Computed values

- KLiS (F-43m, no. 216): DFT-LDA (remark: doubtful: the cell and its end members may not have kept one structure) formation energy referenced to the Fm-3m phases of Li2S and K2S 243.0 meV per atom